DFT results

compound & symmetry & functional & result & measured \\
\hline
kesterite-type Cu₂ZnSiS₄ & - & HSE06 hybrid DFT & computed Eg (direct) 2.98 eV; theoretical density 3.95 g/cm3; formation energy ΔEcp relative to the most competing phases -26 meV atom⁻¹ & Cu2ZnSiS4 (orthorhombic, Pmn21): density 3.94 g/cm³; Cu2ZnSiS4 (wurtz-stannite, Pmn21): smallest direct gap 3.39 eV (single crystal, E perpendicular to c, extrapolated to 0 K, piezoreflectance) \\
NaSrInO₃ & C2/m & HSE06 hybrid DFT & computed Eg (direct) 4.05 eV; computed band-gap energy (incl. SOC) 3.92 eV & - \\